{"compound": "interstitial H in amorphous In-Si oxide (In:Si = 5:1)", "system": "charge +1, as a hydroxyl whose O is bonded to In at 2.15 Å, In at 2.20 Å, In at 2.28 Å, with the next O 1.96 Å from H", "method": "DFT-r2SCAN", "remark": "a learned potential made the glass; this method's wavenumbers just missed their lab check", "harmonic O–H bond-stretching wavenumber [cm-1]": 3496, "d(O–H) [Å]": 0.980, "net atomic charge of H from Bader analysis [e]": 0.62}
{"compound": "bilayer MoSSe along the AbA BcB → AbA CaC sliding path (bottom layer Se-Mo-S, top layer S-Mo-Se, read upward)", "system": "layers pressed together at 2 GPa, registry given from bottom to top, anions as capital letters", "method": "r2SCAN+rVV10", "remark": "not checked against measurements", "fixed lattice constant (a = a_monolayer) [Å]": 3.236, "magnitude of ΔV across a lone MoSSe layer on this lattice [V]": 0.741, "change in the potential step ΔV = V(vacuum above) − V(vacuum below) [mV]": 192.1, "switchable out-of-plane polarization P_2D (half the absolute change in dipole per area) [pC/m]": 0.851, "interlayer sliding barrier [meV per unit cell]": 27.50, "interlayer sliding barrier per unit area [meV/Å^2]": 3.034}
{"compound": "polar orthorhombic (Pca21) HfO2 with Sc on 9.38% of the cation sites and V on 9.38% of the cation sites", "system": "stress-free, one quasi-random Hf26Sc3V3O64 cell, uniform polarization reversal with oxygen crossing the cation planes, through Pbcm", "method": "HSE06 on r2SCAN+rVV10 geometries", "remark": "not checked against measurements", "polarisation switching barrier [meV per formula unit]": 161.6}
{"compound": "ZnO with 2.08% of anion sites occupied by S, in the layered hexagonal form held flat", "system": "σ = 0, Zn48O47S supercell", "method": "r2SCAN+rVV10", "effective number of nearest neighbors of Zn": 4.3, "average bond length of Zn [Å]": 2.024, "effective number of nearest neighbors of O": 4.3, "average bond length of O [Å]": 2.022, "effective number of nearest neighbors of S": 4.8, "average bond length of S [Å]": 2.274}
{"compound": "m-zirconia", "system": "pair made of an O vacancy defect and a La dopant on a Zr site (Vac_O–La_Zr), charge -2, spin 1/2, on the O site with 3 Zr at a mean 2.09 Å, about C1 symmetry, nucleus: Zr with 6 O at 2.16 to 2.46 Å, with the most spin", "method": "r2SCAN on HSE06 geometries", "remark": "not checked against measurements", "quadrupole interaction constant eQV_zz/h for zirconium-91 [MHz]": -38.7}
{"compound": "bare anatase TiO2(101)", "system": "surface Ti atom (bonded to 5 O, and to C of the adsorbate; 0.4 Å below the adsorbate-free surface's top heavy atom; one of 2 alike) beside the adsorbed product of the step AlMe2* → AlMe* + Me* (earlier: AlMe3 monomer dissociates at its bond to Me), coverage 0.86 per nm²", "method": "r2SCAN on r2SCAN+rVV10 geometries", "remark": "the product may have lower forms", "Bader effective charge of titanium in the ground state [e]": 2.20, "Bader charge of Ti with the core hole (hole charge included) [e]": 1.98, "range (max − min) of Ti 2p3/2 shifts over like atoms in the initial-state approximation [eV]": 0.24}
{"compound": "SiCl(ads) on Rh(100)", "system": "surface cell area 1.16 nm²", "method": "rev-vdW-DF2", "remark": "a forced packing, past saturation", "surface work function at 12.0 adsorbates/nm² [eV]": 4.98, "average net Bader charge on each adsorbate at 12.0 nm^-2 [e]": 0.82, "surface work function at 13.8 adsorbates/nm² [eV]": 4.58, "average net Bader charge on each adsorbate at 13.8 nm^-2 [e]": 0.82}
{"compound": "fcc Ir Σ9 (221)[1-10] symmetrical tilt grain boundary containing O", "system": "substitutional solute on the Ir site, 4.51 atoms nm⁻²", "method": "PBEsol + spin-orbit coupling + Landauer transport", "remark": "the same calculation in r2SCAN missed its lab check on pure metals' clean boundaries; may not be converged", "ΔγGB (specific resistance change from the clean GB) [fΩ m²]": 0.298, "area-normalized resistance [fΩ m²]": 0.970, "electron reflection coefficient R (mean) [%]": 64.5, "Landauer–Büttiker conductance per unit area [×10¹⁵ S/m²]": 0.6652}
{"compound": "AsH3/InP(110), clean surface", "system": "adsorbed without dissociation, 0.68/nm²", "method": "HSE06-D3//r2SCAN+rVV10", "remark": "the same calculation in r2SCAN+rVV10 missed its lab check", "E_ads (negative for stable adsorption) [eV]": -0.80}
{"compound": "Al(CH3)Cl(a) → AlCl(a) + CH3(a), RuAl(110), Al/Ru termination", "method": "harmonic transition-state theory on optB88-vdW//rev-vdW-DF2", "remark": "the same calculation in rev-vdW-DF2 missed its lab check on barriers", "log10(k1/s⁻¹), forward step, T = 200 °C": 9.7, "log10(k1/s⁻¹), forward step, T = 300 °C": 10.1, "log10(k1/s⁻¹), forward step, T = 400 °C": 10.3, "log10 of the reverse rate constant in s⁻¹ at 300 °C, per site at unit coverages": 10.6}
{"compound": "second transition state in the aqueous cleavage of the Si-C bond of SiF3-CH2F (a cluster model of a low-k film, as made or after a plasma) by water", "system": "3 further explicit waters, in pure water, associative path; at this point: Si-C breaks and H transfer", "method": "B3LYP-D4/C-PCM", "silicon–carbon separation along the bond to the leaving group [Å]": 2.128, "imaginary frequency magnitude [cm-1]": 1265}
{"compound": "amorphous oxide with a metal composition of In:Ga:Zn = 2:3:1", "system": "In atom (with a share of the trapped electrons; neighbours O at 2.21, 2.26, 2.50 and 2.52 Å; nearest metal In at 2.91 Å; 2.82 Å from the defect) at interstitial H (charge -1; as a hydroxyl; nearest metals Ga at 2.3 Å, Ga at 2.3 Å, Ga at 2.7 Å, In at 2.8 Å and In at 2.9 Å)", "method": "r2SCAN ΔSCF", "remark": "not checked against measurements; a learned potential made the glass; metals trap two of the electrons, and in HSE06 such forms are almost never as stable as charge +1; without the cell's charged background, about 0.2 eV higher per unit of positive charge", "ΔBE(In 3d) relative to the In mean in the defect-free film [eV]": -0.29}
{"compound": "nearest-neighbor Cl_Se–Cl_Se pair on opposite sides of a free-standing 2H-WSe2 monolayer", "method": "r2SCAN+rVV10", "remark": "not checked against measurements", "association energy (neutral pair from neutral constituents, positive = bound) [eV]": 0.61}
{"compound": "CoSi", "space_group": "P213", "system": "interstitial S, most stable site, S taken from H2S with release of H2", "method": "r2SCAN+rVV10 on rescaled r2SCAN geometries", "remark": "not checked against measurements; the small cell strains the interstitial, raising its energy", "solution energy without ZPE correction [eV]": 7.13, "heat of solution with the ZPE correction calculated in r2SCAN [eV]": 7.08}
{"compound": "the reaction Ni(EtCp)2(g) + 2 SiH3N(CH3)2(g) → NiSi2(s) + 2 cyclo[C(CHCH3)CHCHCHCH](g) + 2/7 cyclo[C(CCH2)CHCHCHCH](g) + 2 HCN(g) + 57/7 H2(g)", "method": "RPBE//rev-vdW-DF2", "remark": "this method missed its lab check, putting depositions too far uphill", "ΔE_rxn (electronic) [eV]": 5.34, "thermodynamic driving force as ΔG of reaction at 200 °C, each gas at 1 bar [eV]": -1.85, "thermodynamic driving force as ΔG of reaction at 300 °C, each gas at 1 bar [eV]": -3.05, "thermodynamic driving force as ΔG of reaction at 400 °C, each gas at 1 bar [eV]": -4.26}
{"compound": "cubic lanthanum oxide", "space_group": "Ia-3", "system": "N interstitial (N_i)", "method": "r2SCAN with HSE06 band edges", "remark": "a lower state may be missing; a further charge may be stable", "maximum stable charge state [e]": 3, "lower limit of the stable charge states [e]": -3}